[MEAM (force field)] Mn3Fe2Ni2 [Imm2, #44], at 15 GPa: volume = 11.0 Å³ per atom